Simulation summary

BaSrZr2O6 (P4/mmm)
functional: PBEsol
volume: 14.4 Å³/atom